formula & space group & system & theory & remark & result \\
\hline
α-cristobalite SiO2(101) with 4.9 single silanols per nm² & - & reaction O-WF5* + HCOOH → O-WF4(O2CH)* + HF (co-reactant's ligand exchange; following O-H* + WF6 → O-WF5* + HF; the grafted W is bonded to one O of the surface), 1.63 nm² cell & HSE06-D3(BJ)//r²SCAN+rVV10 & - & theoretical gap of the thin slab with its surface states (before the step) 4.51 eV; highest occupied level of the slab (before the step, relative to vacuum) -9.41 eV; lowest unoccupied level of the slab (before the step, relative to vacuum) -4.90 eV; theoretical gap of the thin slab with its surface states (at the transition state) 4.34 eV; theoretical gap of the thin slab with its surface states (after the step, with any gaseous product gone) 4.30 eV; highest occupied level of the slab (after the step, with any gaseous product gone, relative to vacuum) -9.19 eV \\
zinc-blende CdTe & F-43m & As on Te's site next to Cl on Te's site, charge 0, Cs symmetry & r2SCAN & the structure may be metastable in r2SCAN & mean distance from Cl to 3 Cd neighbours (for the defect's Cl, 64-site cell, one k-point) 2.787 Å; net spin moment 0 μB \\
wurtzite ZnO & - & Fe in an interstitial position, in the lowest form on its migration path & r2SCAN & a rival form or path lies close; not checked against measurements & relaxation volume (charge +2, Fermi level at the valence band top) 16.6 Å³; relaxation volume (charge +2, Fermi level at the conduction band bottom) 19.9 Å³ \\
an extra Bi atom in hydrogenated amorphous silicon nitride (SiN:H) with 20% H & - & charge +1, Fermi level at mid-gap, mean over cells' lowest sites & PBEsol on r²SCAN geometries & not checked against measurements; the glass is a bond-switching model; the guest binds to a flaw of the glass in some cells & solution energy (against bulk Bi) 2.36 eV; solution energy (against a free Bi atom) -0.54 eV \\
AlI$_{2}$* → AlI* + I* step on Al-terminated D0₂₃-ZrAl$_{3}$(110) & - & - & harmonic transition-state theory on optB88-vdW//rev-vdW-DF2 & the same calculation in rev-vdW-DF2 missed its lab check on barriers & log10 of the forward rate constant in s⁻¹ (200 °C) 10.7; log10 of the forward rate constant in s⁻¹ (300 °C) 11.0; log10 of the forward rate constant in s⁻¹ (400 °C) 11.2; log10 of the backward rate constant in s⁻¹ (300 °C, per site at unit coverages) 11.6 \\
zinc-blende GaAs & F-43m & As on Ga's site next to Te on As's site, in its lowest form at each charge & HSE06 & - & transition level above the valence band top at a hydrostatic volume change of -1.5% (+1/0) 1.326 eV; transition level above the valence band top at -2% biaxial strain in the (001) plane in the most favourable orientation (+1/0) 1.218 eV; transition level above the valence band top at -1% strain under uniaxial stress along [110] in the most favourable orientation (+1/0) 1.262 eV \\
cassiterite (SnO$_{2}$) & - & N at the O position next to Ga at the Sn position, charge -1, spin 1/2, about C2v symmetry, nucleus: Sn with 5 O at 2.07 to 2.09 Å and 1 N at 2.11 Å, 2.11 Å from the atom with the most spin, mean of 2 alike & PBEsol on HSE06 geometries & - & net spin on the atom (in its Voronoi cell) -0.005 electrons \\
m-ZrO$_{2}$ & - & Sr at the Zr position next to C at the O position, charge -1, spin 1/2, on the O site with 3 Zr at a mean 2.09 Å, about C1 symmetry, nucleus: Sr with 6 O at 2.29 to 2.50 Å, part of the defect, 2.9 Å from the atom with the most spin & HSE06 & the isotropic part lacks core polarization & isotropic ⁸⁷Sr hyperfine coupling a 1.65 MHz; axial ⁸⁷Sr hyperfine coupling b (A∥ = a + 2b) -0.24 MHz \\
amorphous In-Ga-Zn-O (In:Ga:Zn = 1:4:1) & - & O atom (bonded to 2 Ga and 1 Zn; 2.70 Å from the defect) at an O vacancy holding one H (charge -1; as H on metal; the missing O was bonded to 2 Ga and 1 Zn; nearest metals Ga at 1.3 Å, Ga at 1.7 Å, Zn at 2.1 Å, Ga at 3.0 Å and Ga at 3.5 Å) & r2SCAN & not checked against measurements; a learned potential made the glass; metals trap two of the electrons, and in HSE06 such forms are almost never as stable as charge +1; without the cell's charged background, about 0.2 eV higher per unit of positive charge; with the core hole its sign may differ & initial-state O 1s binding-energy shift (relative to its element's mean in the defect-free film) 0.35 eV; initial-state O 1s binding-energy shift (relative to the same atom without the defect) 0.05 eV \\
isolated Ta adatom at the B-type step (triangular microfacet) on Pd(111) & - & - & RPBE & the same calculation in r2SCAN+rVV10 missed its lab check on metal adatoms; the adatom is metastable, as it's lower once it enters or rearranges the surface; the slab's magnetism may be an artefact & adsorption energy at the step's foot, from the free atom (negative if bound) -8.023 eV \\
Mo(110) (clean) & - & band of the scissor of NH2 bonded to two Mo (2 modes per cell) at the reacting site after the step N2H4 → NH2* + NH2* (N2H4 dissociates at its N-N bond), 1.1 nm² cell & rev-vdW-DF2 & not checked against measurements; the product may have lower forms & infrared intensity (per cell, field normal to the surface) 50 km/mol \\
clean Si(111)-(2×2) with adatoms & - & reaction PCl3(g) → PCl2* + Cl* (dissociative adsorption; PCl2 goes to the Si adatom and Cl to the Si rest atom) at an adatom and the nearest rest atom (bare Si and bare Si), 1.54 nm² cell & transition-state theory on rev-vdW-DF2//r²SCAN+rVV10 & r2SCAN+rVV10 missed its lab check on barriers & log10 of the rate constant of crossing the barrier in s⁻¹ (from the adsorbed state, 800 °C) 10.1; log10 of the rate constant of crossing the barrier in s⁻¹ (from the adsorbed state, 1000 °C) 10.4 \\
alpha-Al$_{2}$O$_{3}$ & - & Ge at the Al position next to F at the O position, charge +1, spin 1/2, about C1 symmetry, nucleus: F with 3 Al at 1.82 to 2.12 Å, part of the defect, 2.3 Å from the atom with the most spin & r²SCAN on HSE06 geometries & this charge is never the stable one & net spin on the atom (in its Voronoi cell) 0.093 electrons \\
beta-Si$_{3}$N$_{4}$ & #176 & P at the Si position next to Ge at the Si position, net spin 1 μB at charge 0 and 0 μB at charge -1, in a metastable form at charge 0 & r²SCAN + one-dimensional multiphonon theory with HSE06 coupling & one charge is never the lowest (negative U); it has rearranged away from the named sites; one vibration describes it poorly; such values missed their lab check badly, and real capture can be far faster & direct multiphonon capture cross-section at 300 K (electron capture at charge 0) 1.9e-14 cm² \\
C on Si's site with added F near the interface of nitrided SiO2 on the polar faces of 4H-SiC & - & 5.8 Å into the 4H-SiC from interface 1, the Si face, (0001), of 4H-SiC against nitrided SiO2 & HISS & one site in one model; not checked against measurements & binding energy (positive if bound) relative to a free F atom (charge +1 before and after) 1.45 eV; binding energy (positive if bound) relative to a free F atom (charge 0 before and after) -0.60 eV; binding energy (positive if bound) relative to a free F atom (charge -1 before and after) 1.15 eV; binding energy (positive if bound) relative to a free F atom (Fermi level at the VBM of 4H-SiC) 1.45 eV; binding energy (positive if bound) relative to a free F atom (Fermi level at mid-gap of 4H-SiC) -0.15 eV; binding energy (positive if bound) relative to a free F atom (Fermi level at the CBM of 4H-SiC) 1.05 eV \\
SiH(NMe2)3 adsorbed on bare GaN(10-10) & - & coverage 1.01 per nm², intact & rev-vdW-DF2//r²SCAN+rVV10 & not checked against measurements; at best metastable, as a reacted form is lower in r2SCAN+rVV10 & adsorption energy (negative if bound) -1.84 eV \\